[r²SCAN] Cu₆AuGe₂ (space group P6̄2m, hexagonal): lightness (L*) = 84, a* value = 1, color parameter b* = 2, C* (CIELAB color) = 2
[r²SCAN] Pt₄B (space group I4₁/amd, tetragonal): heat of formation = -0.10 eV atom⁻¹
[r²SCAN] Ag₈Au₃ (space group C2/m, monoclinic): stiffness coefficient c11 = 155 GPa, stiffness coefficient c12 = 104 GPa, stiffness coefficient c13 = 87.9 GPa, stiffness coefficient c22 = 140 GPa, stiffness coefficient c23 = 103 GPa, stiffness coefficient c33 = 157 GPa
[r²SCAN] La₃Ag₇Si₄ (space group C2/m, monoclinic): heat of formation = -0.37 eV atom⁻¹